- niobium arsenide [I41md]: optB86b-vdW minimum optical phonon frequency ω_min at the Γ point (imaginary modes negative) 143.8 cm^-1
- CuIn4 [I4/mmm]: SevenNet-l3i5 (machine-learned potential) E_form 0.0 eV/atom
- Ti4Co7Ge6 [Im-3m], pressurized to 3 GPa: PET-OMat-S (machine-learned potential) V/N 13 Å³ per atom
- KCo4F13 [I-4]: PBE+U magnetization M 0.0 μB/atom
- lithium antimonate [R-3]: HSE06@PBE calculated Eg 4.9 eV
- ordered WGe0.5Si1.5 [Amm2], biaxially strained by -3% in the (100) plane: PBEsol V/N 13 Å³ per atom
- alpha-NaFeO2-type NaInO2 [R-3m], on the lattice of CuInO2: PBEsol calculated Eg 1.0 eV [experimental value: unstrained NaInO2 (R-3m): band gap = 3.9 eV (powder)]
- InGa3Al2N6 [Pm], uniaxial strain ε = -1% along [010]: r2SCAN strain energy per atom 1.059 meV atom⁻¹, uniaxial stress (tension positive) -2.789 GPa